Calculated properties

When the RC for gas-phase oxidative addition of CH3OH at Ir(Me-amd)(CO) (→ IrH(Me-amd)(CH3O)(CO)) (singlet; Me-amd: N,N'-dimethylacetamidinate) is calculated with ωB97M-V//ωB97X-D3(BJ) (remark: not checked against measurements), the relative enthalpy ΔH at 298 K (isolated reactants taken as zero) is -113.0 kJ/mol.
When Zn_4 on H-terminated Si(100)-(2×1), one H per dimer atom (lowest form found, unreacted with the surface) is calculated with HSE06+D3(BJ)//r²SCAN+rVV10 (remark: the same calculation in r2SCAN+rVV10 missed its lab check), the Eb/n relative to isolated adatoms (positive = attractive) is 0.02 eV, the binding energy per atom relative to free atoms (positive = bound) is 0.46 eV and the fragmentation energy into adsorbed clusters of 2 and 2 atoms is 0.21 eV.
When an O atom (bonded to 1 In and 2 Ga at 1.80 to 2.15 Å) in amorphous phase of In-Ga-Zn-O with 2:3:1 cation stoichiometry (defect-free, quenched sample 3) is calculated with HSE06 on r²SCAN geometries (remark: such values missed their lab check; a learned potential made the glass), the ¹⁷O quadrupole coupling C_Q (eQV_zz/h) is 4.24 MHz.
When a C atom (bonded to 2 H, C and Al, and to W of the surface; C-C 1.53 Å, C-Al 1.99 Å, C-surface W 2.77 Å; one of 2 alike) of intact adsorbed AlEt3 on clean W(110) (coverage 0.88 per nm²) is calculated with r²SCAN ΔSCF on r²SCAN+rVV10 geometries (remark: its lab check passed, but had no case like this; at best metastable, as a reacted form is lower), the binding energy of the C 1s photoemission line (zero at the Fermi level, calibrated using one measured line) is 283.52 eV.
We ran HSE on a Ba atom occupying a Ge lattice site in rutile germania (remark: the host's gap may be too narrow) and found that its acceptor ionization energy (-/0) is 1.19 eV, its (-/0) charge transition level below the CBM is 2.59 eV, its (2-/-) charge transition level above the VBM is 1.96 eV and its (2-/-) charge transition level below the CBM is 1.82 eV.
We ran r²SCAN+rVV10 on an N atom (in C6H18HfN3; bonded to 2 C and Hf, and to Ti of the surface; one of 2 alike) of reacted Hf(NMe2)4 (split into C6H18HfN3 (on O and Ti) and C2H6N (on Ti)) on clean (110) face of TiO2 in the rutile structure (coverage 0.87 per nm²) (remark: other products may be lower) and found that its bond length d(N-C) is 1.47 Å, its bond length d(N-Hf) is 2.26 Å, its adsorbate–surface N–Ti bond length is 2.21 Å and its vertical distance above the highest heavy atom of the adsorbate-free surface is 1.0 Å.
When interstitial O in amorphous In-Ga oxide (In:Ga = 2:1) (at a site where it rests at charge 0 as a peroxide ion, with O bonded to Ga at 2.14 Å, In at 2.24 Å, In at 2.44 Å, and O bonded to Ga at 2.05 Å, In at 2.23 Å, In at 2.40 Å, In at 2.63 Å, Fermi level at the conduction band minimum, against ½O2) is calculated with HISS (remark: a learned potential made the glass; not checked against measurements, and a related check on crystals missed; one site in one model), the ΔEf (charge -2) is -2.53 eV.
We ran r²SCAN on substitutional B on the Al site at the Al core of the undissociated 60° dislocation in aluminum arsenide (F-43m, no. 216) (Burgers vector 1/2⟨110⟩, line along ⟨110⟩, glide plane (111), core structure: glide set, with a 5/7 ring and a single period, one defect per 16.1 Å of line) (remark: this method missed its lab check in Si) and found that its binding energy to the dislocation in charge state 0 (positive = attractive) is 1.04 eV.